Simulation summary

[DD-r²SCAN] wurtzite GaN [P63mc], In on Ga's site next to interstitial Ga, in its lowest form at each charge (remark: not checked against measurements): ΔV_rel (q = +1, E_F = E_V) = 26.2 Å^3, charge-state +1 relaxation volume, Fermi level pinned to the conduction band edge = 32.3 Å^3, formation energy shift per percent of tensile biaxial (001) strain, q = +1, at E_F = E_V = -320 meV/%, rate of change of the formation energy with uniaxial-stress tensile strain along [100], q = +1, Fermi energy at the valence band edge, lowest value over orientations = -160 meV/%, strain coefficient of the formation energy (tension positive) for uniaxial loading along [100] with free lateral relaxation, most positive over orientations, charge +1, Fermi level at E_V = -73 meV/%